DFT results

a-In₂O₃ with interstitial O, at a site where it relaxes in charge state 0 to a peroxide ion, with O–In bonds of 2.13 and 2.21 Å on one O and 2.18 and 2.28 Å on the other / HSE06 (relaxed in HSE06) (remark: a learned potential made the glass; not checked against measurements, and a related check on crystals missed; one site in one model) / acceptor level (0/−) below Ec: -0.09 eV / double acceptor level (−/2−) below Ec: 0.81 eV / transition level (0/2−) above Ev: 1.70 eV / acceptor level (0/−) above Ev: 2.15 eV / double acceptor level (−/2−) above Ev: 1.25 eV
the reaction AlH2F* → AlH2* + F* on Al-terminated γ-TiAl(110) / optB88-vdW//rev-vdW-DF2 (remark: the same calculation in rev-vdW-DF2 missed its lab check) / transition-state energy relative to the gas-phase reactant: -1.36 eV
β-silicon nitride, Mg-for-Si substitution (Mg_Si), charge -2, Cs symmetry, local vibrational mode: the highest of 3, mostly of atoms other than the defect's Mg / DFT-r2SCAN / proportion of the vibrational mode's kinetic energy carried by an N neighbour 1.94 Å away from the Mg of the defect (greater share of 2 such neighbours): 0.41 / mode kinetic energy fraction on N at 1.94 Å from the defect Mg atom (lower value of 2 such neighbors): 0.32
bare amorphous HfO₂ surface, etch step *OH + *OH → *O + H2O(g) (H2O forming from OH and a neighbouring OH; once the site has reacted with 2 HBr), simulation cell with a 1.19 nm² cross-section parallel to the surface / rev-vdW-DF2//r2SCAN+rVV10 (remark: not checked against measurements; one patch of a glass that a learned potential made; the initial surface may have a lower form) / E_act: 1.22 eV / ETS − E_products(ads): 0.74 eV / overall activation barrier including product desorption (maximum energy increase from any state to a subsequent one): 1.57 eV
clean NiSi(010) (Pnma setting, b the shortest axis), surface Ni atom (bonded to 4 Si, and to C and Al of the adsorbate; 0.3 Å above the adsorbate-free surface's top heavy atom) beside intact adsorbed AlMe2Cl, surface concentration Γ = 0.89 nm⁻² / r2SCAN ΔSCF on r2SCAN+rVV10 geometries (remark: its lab check passed, but had no case like this; the thin slab distorts; the surface is metastable, as it has a lower form; at best metastable, as a reacted form is lower) / EB(Ni 2p3/2) − EB(substrate Ni 2p3/2): -0.61 eV / Ni 2p3/2 CLS in the initial-state approximation, relative to the substrate peak: -0.62 eV / final-state relaxation term in BE(Ni 2p3/2) − BE(substrate Ni 2p3/2): 0.01 eV
SiH adlayer on the Si-terminated RhSi(011) surface (MnP-type structure, axes b < a < c), 1.58 nm² of surface per periodic cell / optB88-vdW//rev-vdW-DF2 (remark: not checked against measurements) / mean energy of formation per adsorbate from SiH₄(g) and H₂(g) at 0.6 per nm²: -0.51 eV / mean energy of formation per adsorbate from SiH₄(g) and H₂(g) at 2.5 per nm²: -0.67 eV / mean energy of formation per adsorbate from SiH₄(g) and H₂(g) at 5.1 per nm²: -0.64 eV / mean energy of formation per adsorbate from SiH₄(g) and H₂(g) at 7.6 per nm²: -0.60 eV / mean energy of formation per adsorbate from SiH₄(g) and H₂(g) at 10.1 per nm²: -0.46 eV / mean energy of formation per adsorbate from SiH₄(g) and H₂(g) at 12.6 per nm²: -0.29 eV
bare Si(001) slab with the (2×1) reconstruction, band of the bend of SiH bonded to three Si (2 modes per cell) at the reacting site after the step NH3(g) → NH2* + H* (at the two atoms of one dimer (bare Si and bare Si)), cell covering 2.4 square nanometres / rev-vdW-DF2 (remark: the product may have lower forms) / intensity-weighted band center in the harmonic approximation: 591 cm⁻¹
gas-phase dissociative ionization e⁻ + AsMe2(SMe) → AsMe(SMe) + CH3⁺ + 2 e⁻ / ωB97M-V//ωB97X-D3(BJ) (remark: not checked against measurements) / thermochemical onset at 0 K: 12.31 eV
gaseous Se(SiH3)2, name: bis(silyl)selenium / ωB97M-V//ωB97X-D3(BJ) (remark: the ion is at best metastable) / proportion of Si 3p character in the extra electron's orbital in the optimised anion structure: 44 % / proportion of Se 4p character in the extra electron's orbital in the optimised anion structure: 31 % / proportion of Si 3s character in the extra electron's orbital in the optimised anion structure: 14 % / proportion of H 1s character in the extra electron's orbital in the optimised anion structure: 8 % / RMS radius of the excess-electron orbital in the relaxed anion: 2.3 angstrom
a-InGaZnO₄, O atom (bonded to 1 In and 3 Zn; 2.53 Å from the defect) at an O vacancy holding one H (charge -1; as H on metal; the missing O was bonded to 2 In, 1 Ga and 1 Zn; nearest metals In at 2.1 Å, Ga at 2.1 Å, Zn at 2.2 Å, In at 2.3 Å and Zn at 3.3 Å) / LAK on r2SCAN geometries (remark: such values missed their lab check; a learned potential made the glass; it may ionize in a larger cell; metals trap two of the electrons, and in HSE06 such forms are almost never as stable as charge +1) / NQCC C_Q for ¹⁷O: -1.87 MHz
Al(hfac)Cl adsorbed on Al-terminated θ-CuAl2(001), hfac: hexafluoroacetylacetonate / rev-vdW-DF2 (remark: this method missed its lab check) / formation energy (against Al(s), HCl(g), H2O(g), CH4(g), HF(g) and H2(g)): 4.64 eV
SiBrCl on Si-terminated NbSi₂(101̄2) / r2SCAN+rVV10//rev-vdW-DF2 (remark: the same calculation in rev-vdW-DF2 missed its lab check) / E_f (vs. HCl(g), SiH₄(g), HBr(g), H₂(g)): -2.28 eV
reaction Mo(PF3)6* → Mo(PF3)5* + PF3* on Si-terminated tetragonal MoSi2(112) precovered with 15.7 Si per nm², 1.65 nm² of surface per periodic cell / optB88-vdW//rev-vdW-DF2 (remark: the same calculation in rev-vdW-DF2 missed its lab check on clean surfaces' barriers; the surface itself rearranges; the layer rearranges into a lower form than its reference; the search may have missed a lower arrangement of the layer; the layer is metastable) / forward activation barrier from the adsorbed reactant: 0.89 eV / activation barrier for the back reaction starting from separately adsorbed products: 1.69 eV / transition-state energy relative to the gas-phase reactant: -0.63 eV
CH3CNCH2 adsorbed on Al/Rh-terminated RhAl(110) / r2SCAN+rVV10//rev-vdW-DF2 (remark: the same calculation in rev-vdW-DF2 missed its lab check) / reaction energy to form it from the gases CH₄, NH₃ and H₂: 3.87 eV
aqueous species Pb(C₆H₅N₃)(H₂O)₄²⁺, roughly square pyramidal, singlet, ligand bound by 1 ring N, protonated at ring N; ligand, in any protonation state: benzotriazole / B3LYP-D4/C-PCM with no outer waters / Pb-N(ring) coordination bond length: 2.617 angstrom / shortest Pb–OH2 bond length: 2.500 angstrom / d_max(Pb–OH2): 2.662 angstrom
amorphous Ta2O5 with 4.7 OH per nm², reaction O-H* + Ru(PhEt)(Et-chd) → O-Ru(Et-chd)(PhEt·H)* (Ru(PhEt)(Et-chd) = (1-ethyl-1,4-cyclohexadiene)(ethylbenzene)ruthenium), 1.27 nm² cell / rev-vdW-DF2//r2SCAN+rVV10 (remark: r2SCAN+rVV10 missed its lab check on barriers; a lower path may exist; one patch of a glass that a learned potential made; the slab has a lower form) / activation energy from the adsorbed state: 1.09 eV / energy of the transition state with respect to the separated reactants: -0.17 eV